DFT results

Crystal	Symmetry	Theory	Result
YIn2GaS6	No. 15	r2SCAN+rVV10	average partial charge on yttrium by Bader partitioning 2.07 e; average partial charge on indium by Bader partitioning 1.41 e; average partial charge on gallium by Bader partitioning 1.30 e; average partial charge on sulfur by Bader partitioning -1.03 e
NbWMo4	No. 12	r²SCAN	average partial charge on niobium by Bader partitioning 0.68 e; average partial charge on tungsten by Bader partitioning -0.20 e; average partial charge on molybdenum by Bader partitioning -0.12 e
CrGeS3	P21/m	r2SCAN+rVV10	average partial charge on chromium by Bader partitioning 1.38 e; average partial charge on germanium by Bader partitioning 1.15 e; average partial charge on sulfur by Bader partitioning -0.84 e
C4H8CdF4MoN2O4	No. 154	r2SCAN+rVV10	average partial charge on fluorine by Bader partitioning -0.73 e
Ba2In3Ge	No. 25	r²SCAN	average partial charge on barium by Bader partitioning 1.26 e; average partial charge on indium by Bader partitioning -0.51 e; average partial charge on germanium by Bader partitioning -1.00 e
ScRh4Ge2	No. 62	r²SCAN	average partial charge on scandium by Bader partitioning 1.66 e; average partial charge on rhodium by Bader partitioning -0.58 e; average partial charge on germanium by Bader partitioning 0.33 e
Ca3La2UP6	C2/m	r2SCAN+rVV10	average partial charge on calcium by Bader partitioning 1.45 e; average partial charge on lanthanum by Bader partitioning 1.70 e; average partial charge on uranium by Bader partitioning 1.84 e; average partial charge on phosphorus by Bader partitioning -1.60 e
Bi4InSe7	P-3m1	r2SCAN+rVV10	average partial charge on bismuth by Bader partitioning 1.07 e; average partial charge on indium by Bader partitioning 0.98 e; average partial charge on selenium by Bader partitioning -0.75 e
Y3InN	No. 194	r²SCAN	average partial charge on yttrium by Bader partitioning 1.47 e; average partial charge on indium by Bader partitioning -2.36 e; average partial charge on nitrogen by Bader partitioning -1.99 e
Cs2TlBiO4	I-4	r²SCAN	average partial charge on cesium by Bader partitioning 0.84 e; average partial charge on thallium by Bader partitioning 1.37 e; average partial charge on bismuth by Bader partitioning 1.81 e; average partial charge on oxygen by Bader partitioning -1.21 e
Li2AgYBr6	C2	r2SCAN+rVV10	average partial charge on lithium by Bader partitioning 0.91 e; average partial charge on silver by Bader partitioning 0.55 e; average partial charge on yttrium by Bader partitioning 2.09 e; average partial charge on bromine by Bader partitioning -0.74 e
C18H17N3	P-1	r2SCAN+rVV10	average partial charge on carbon by Bader partitioning 0.17 e; average partial charge on hydrogen by Bader partitioning 0.05 e; average partial charge on nitrogen by Bader partitioning -1.27 e
LaCu3Se3	No. 148	r²SCAN	average partial charge on lanthanum by Bader partitioning 1.72 e; average partial charge on copper by Bader partitioning 0.38 e; average partial charge on selenium by Bader partitioning -0.95 e
Ba2BiAs2	No. 65	r2SCAN+rVV10	average partial charge on barium by Bader partitioning 1.27 e; average partial charge on bismuth by Bader partitioning -0.82 e; average partial charge on arsenic by Bader partitioning -0.85 e
SrAgZn2	R3m	r²SCAN	average partial charge on strontium by Bader partitioning 1.38 e; average partial charge on silver by Bader partitioning -0.80 e; average partial charge on zinc by Bader partitioning -0.29 e
AgHg2Br6	No. 15	r2SCAN+rVV10	average partial charge on silver by Bader partitioning 0.64 e; average partial charge on mercury by Bader partitioning 0.70 e; average partial charge on bromine by Bader partitioning -0.34 e
Ca2LaNi	No. 63	r²SCAN	average partial charge on calcium by Bader partitioning 1.12 e; average partial charge on lanthanum by Bader partitioning 0.11 e; average partial charge on nickel by Bader partitioning -2.19 e
GeHTe	P-1	r2SCAN+rVV10	average partial charge on germanium by Bader partitioning 0.36 e; average partial charge on hydrogen by Bader partitioning -0.02 e; average partial charge on tellurium by Bader partitioning -0.34 e
C8H20Cl2N2O3Pt	No. 2	r2SCAN+rVV10	average partial charge on nitrogen by Bader partitioning -1.03 e; average partial charge on hydrogen by Bader partitioning 0.12 e; average partial charge on platinum by Bader partitioning 1.34 e; average partial charge on carbon by Bader partitioning 0.34 e; average partial charge on oxygen by Bader partitioning -1.15 e; average partial charge on chlorine by Bader partitioning -0.49 e
LaPt4GaAl2	No. 166	r²SCAN	average partial charge on lanthanum by Bader partitioning 1.70 e; average partial charge on platinum by Bader partitioning -1.66 e; average partial charge on gallium by Bader partitioning 0.90 e; average partial charge on aluminum by Bader partitioning 2.02 e
Fe2O(PO4)	C2/c	r2SCAN+U	average partial charge on iron by Bader partitioning 1.77 e; average partial charge on phosphorus by Bader partitioning 3.91 e; average partial charge on oxygen by Bader partitioning -1.49 e
Au5Zn6Ga	No. 65	r²SCAN	average partial charge on gold by Bader partitioning -0.66 e; average partial charge on zinc by Bader partitioning 0.54 e; average partial charge on gallium by Bader partitioning 0.08 e
Y4CI5	No. 12	r2SCAN+rVV10	average partial charge on yttrium by Bader partitioning 1.61 e; average partial charge on carbon by Bader partitioning -2.59 e; average partial charge on iodine by Bader partitioning -0.77 e
LaCu2Sn	No. 59	r²SCAN	average partial charge on lanthanum by Bader partitioning 1.43 e; average partial charge on copper by Bader partitioning -0.48 e; average partial charge on tin by Bader partitioning -0.46 e